Simulation summary

Within rev-vdW-DF2, HCOOH* decomposition to CHOH* + O* over Ru(0001) in the presence of coadsorbed ethylcyclopentadienyl (EtCp) at 1.3 nm⁻² (slab area 1.59 × 10⁻¹⁴ cm² per cell) (remark: this method missed its lab check on clean surfaces' barriers; any barrier to entering the layer is left out) is found to have an energy of the transition state relative to the gas-phase reactant of -0.17 eV.
O₂(a) → 2 O(a) over Rh(111) predosed with O to 6.0 atoms/nm² (slab area 1.01 × 10⁻¹⁴ cm² per cell) was studied in rev-vdW-DF2 (remark: this method missed its lab check on clean surfaces' barriers; any barrier to entering the layer is left out), where its energy of the transition state relative to the gas-phase reactant equals -0.92 eV.
the decomposition of adsorbed MoF₆ to adsorbed MoF₅ and adsorbed F on silicon-terminated tetragonal MoSi₂(112) with 9.7 preadsorbed fluorine atoms per square nanometer (slab area 1.24 × 10⁻¹⁴ cm² per cell) was studied in r2SCAN+rVV10//rev-vdW-DF2 (remark: the same calculation in rev-vdW-DF2 missed its lab check on clean surfaces' barriers; the barrier may be too high, as the path starts above the reactants' lowest state; the surface itself rearranges; the layer rearranges into a higher form than its reference, and a lower one may exist; may include a further rebuilding of the surface; any barrier to entering the layer is left out), where its energy of the transition state relative to the gas-phase reactant equals -0.89 eV.
Within r2SCAN+rVV10//rev-vdW-DF2, the surface reaction CH₃CH₂OH_ads → CH₃CHOH_ads + H_ads on Ir(111) with 11.6 × 10¹⁴ cm⁻² of preadsorbed F (slab area 1.03 × 10⁻¹⁴ cm² per cell) (remark: the same calculation in rev-vdW-DF2 missed its lab check on clean surfaces' barriers; any barrier to entering the layer is left out) is found to have an energy of the transition state relative to the gas-phase reactant of -1.83 eV.
the reaction SiHBr3* → SiBr3* + H* on Mo(110) was studied in RPBE//rev-vdW-DF2 (remark: it probably has a faster way to split; the saddle is mainly another motion than the bond's breaking; further bonds break past the saddle; the top lies below the separated reactants or products), where its energy of the transition state relative to the gas-phase reactant equals 0.15 eV.
Within r2SCAN+rVV10//rev-vdW-DF2, the reaction Ni(tmeda)Cl2* → Ni(CH3N(CH2)CH2CH2N(CH3)CH3)Cl2* + H* on Al/Ni-terminated NiAl(110) precovered with 6.1 Cl per nm² (1.64 nm² cell, tmeda: tetramethylethylenediamine) (remark: the same calculation in rev-vdW-DF2 missed its lab check on clean surfaces' barriers; the search may have missed a lower arrangement of the layer; the barrier may be too low, as DFT didn't follow the whole path; any barrier to entering the layer is left out; may be bound too weakly, as this method favours another spin) is found to have an energy of the transition state relative to the gas-phase reactant of -0.24 eV.
Within rev-vdW-DF2, the elementary step SiH₃Br* → SiH₃* + Br* on the Si termination of C54-TiSi₂(111) at 17.6 nm⁻² Si precoverage (slab area 1.36 × 10⁻¹⁴ cm² per cell) (remark: this method missed its lab check on clean surfaces' barriers; the layer has a lower arrangement that the search missed; the surface itself rearranges; counts from the reactant's rearranged layer; the search may have missed a lower arrangement of the layer) is found to have an energy of the transition state relative to the gas-phase reactant of -0.14 eV.
Within optB88-vdW//rev-vdW-DF2, the reaction cyclo[CH(SiI3)CHCHCHCH]* → (Cp)* + SiI3* on Sc/Si-terminated ScSi(010) (axes c < a < b) (remark: the same calculation in rev-vdW-DF2 missed its lab check; it probably has a faster way to split; only an estimate, as no saddle converged; a reactant or product has no intact minimum) is found to have an energy of the transition state relative to the gas-phase reactant of -1.64 eV.